Calculated properties

Crystal & Space group & Method & Remark & Result \\
\hline
rhombohedral AuAlS2 & R-3m & TASK & - & reciprocal of the direction-averaged inverse hole effective mass 0.619 m0 \\
Mg3CdZn4Se8 & P3m1 & PBEsol & - & reciprocal of the direction-averaged inverse hole effective mass 0.395 m0; Voigt–Reuss–Hill shear modulus 19.83 GPa; Young's modulus (Voigt–Reuss–Hill average) 53.14 GPa; elastic stiffness coefficient c11 83.45 GPa; elastic stiffness coefficient c12 43.45 GPa \\
orthorhombic Sc2MoN4 & Fddd & MS-B86bl & - & reciprocal of the direction-averaged inverse hole effective mass 0.957 m0 \\
tetragonal SrLa2Se2F4 & I4/mmm & r2SCAN & - & reciprocal of the direction-averaged inverse hole effective mass 0.570 m0 \\
monoclinic Mg2BeO3 & Cc & r2SCAN+D3(BJ)-ATM & doubtful & reciprocal of the direction-averaged inverse hole effective mass 1.216 m0 \\
monoclinic ordered CaMg2Te1.5S1.5 & C2/m & PBEsol & - & reciprocal of the direction-averaged inverse hole effective mass 0.390 m0; Voigt–Reuss–Hill shear modulus 26.94 GPa; Young's modulus (Voigt–Reuss–Hill average) 66.92 GPa; max. Γ phonon freq. (computed cell) 320.3 cm^-1; E_mix (ref. CaMg2S3 and CaMg2Te3, both P-3m1) 86.23 meV/atom; isotropic Poisson ratio (VRH) 0.242 \\
rhombohedral In4Al3N7 & R3m & SOGGA11 & - & reciprocal of the direction-averaged inverse hole effective mass 0.447 m0 \\
orthorhombic SrCaMgPSb & Cmc21 & PBEsol & - & reciprocal of the direction-averaged inverse hole effective mass 0.442 m0; Voigt–Reuss–Hill shear modulus 26.44 GPa; Young's modulus (Voigt–Reuss–Hill average) 65.70 GPa; isotropic Poisson ratio (VRH) 0.242; polycrystalline longitudinal elastic wave velocity vl 4.617 km/s \\
rhombohedral ordered Mg0.5Zn0.5Se & R3m & PBEsol & - & reciprocal of the direction-averaged inverse hole effective mass 0.309 m0; Voigt–Reuss–Hill shear modulus 20.05 GPa; Young's modulus (Voigt–Reuss–Hill average) 53.66 GPa; elastic stiffness coefficient c11 87.65 GPa; elastic stiffness coefficient c12 40.70 GPa \\
LuCN2F & Cmcm & PBEsol & - & reciprocal of the direction-averaged inverse hole effective mass 0.893 m0; Voigt–Reuss–Hill shear modulus 57.50 GPa; Young's modulus (Voigt–Reuss–Hill average) 144.1 GPa; isotropic Poisson ratio (VRH) 0.253; polycrystalline longitudinal elastic wave velocity vl 4.980 km/s \\
BaSr2CaS4 & Cmmm & r2SCAN & - & reciprocal of the direction-averaged inverse hole effective mass 0.572 m0; max. Γ phonon freq. (computed cell) 250.3 cm^-1; E_mix (ref. Sr3CaS4 and Ba3CaS4, both Cmmm) -1.842 meV/atom \\
monoclinic Li2SiSe2S & Cc & PBEsol & doubtful & reciprocal of the direction-averaged inverse hole effective mass 1.772 m0 \\
rhombohedral NaAg2AlF6 & R-3 & MS-B86bl & doubtful & reciprocal of the direction-averaged inverse hole effective mass 5.816 m0 \\
monoclinic LiSr2LaSe4 & P2/m & r2SCAN+SOC & - & reciprocal of the direction-averaged inverse hole effective mass 0.722 m0 \\
monoclinic Li2PbI4 & C2/m & PBEsol & - & reciprocal of the direction-averaged inverse hole effective mass 0.618 m0 \\
YInSbAsO8 & I-4m2 & r2SCAN+D3(BJ)-ATM+SOC & - & reciprocal of the direction-averaged inverse hole effective mass 1.879 m0 \\
BeZn2CdTe4 & P-42m & PBEsol+U & - & reciprocal of the direction-averaged inverse hole effective mass 0.228 m0 \\
monoclinic Ga2AlTe3 & C2/m & r2SCAN+D3(BJ) & - & reciprocal of the direction-averaged inverse hole effective mass 0.590 m0 \\
rhombohedral ScLiSTe & R-3m & LDA & - & reciprocal of the direction-averaged inverse hole effective mass 1.089 m0 \\
tetragonal Li2ZnGeTe4 & I-4 & BLYP & - & reciprocal of the direction-averaged inverse hole effective mass 0.334 m0 \\
tetragonal ordered NaBa0.5Sr0.5Bi & P-4m2 & r2SCAN & - & reciprocal of the direction-averaged inverse hole effective mass 1.059 m0 \\
rhombohedral SnHgSe2 & R3m & r2SCAN+rVV10 & doubtful & reciprocal of the direction-averaged inverse hole effective mass 0.686 m0 \\
tetragonal SrGeN2 & I-42d & PBEsol & - & reciprocal of the direction-averaged inverse hole effective mass 0.865 m0; Voigt–Reuss–Hill shear modulus 57.79 GPa; Young's modulus (Voigt–Reuss–Hill average) 148.6 GPa; elastic stiffness coefficient c11 270.4 GPa; elastic stiffness coefficient c12 74.85 GPa \\
tetragonal ordered Sc0.625Ga0.375N & P4mm & r2SCAN+D3(BJ)-ATM & - & reciprocal of the direction-averaged inverse hole effective mass 0.386 m0 \\
monoclinic ZrVSi2O7 & C2 & LDA & doubtful & reciprocal of the direction-averaged inverse hole effective mass 9.257 m0 \\
cubic barium hexafluoropalladate & Fm-3m & r2SCAN & doubtful & reciprocal of the direction-averaged inverse hole effective mass 7.768 m0 \\
monoclinic Sn5CdSe6 & C2/m & r2SCAN & doubtful: the gap is so narrow that the bands may be inverted & reciprocal of the direction-averaged inverse hole effective mass 0.157 m0 \\
Sc4GaAs5 & Imm2 & r2SCAN & - & reciprocal of the direction-averaged inverse hole effective mass 1.127 m0 \\
trigonal Al2NP & P3m1 & HSE06 & doubtful & reciprocal of the direction-averaged inverse hole effective mass 0.395 m0 \\
Hf3TiN4Br4 & Pm & LDA & - & reciprocal of the direction-averaged inverse hole effective mass 1.162 m0 \\
tetragonal ordered CaGe0.5Si0.5N2 & I-4 & PBEsol & - & reciprocal of the direction-averaged inverse hole effective mass 0.969 m0; Voigt–Reuss–Hill shear modulus 65.47 GPa; Young's modulus (Voigt–Reuss–Hill average) 168.4 GPa; elastic stiffness coefficient c11 323.7 GPa; elastic stiffness coefficient c12 74.24 GPa \\
rhombohedral B7NSb6 & R3 & PBEsol & - & reciprocal of the direction-averaged inverse hole effective mass 0.535 m0; Voigt–Reuss–Hill shear modulus 94.29 GPa; Young's modulus (Voigt–Reuss–Hill average) 224.0 GPa; elastic stiffness coefficient c11 254.0 GPa; elastic stiffness coefficient c12 55.55 GPa \\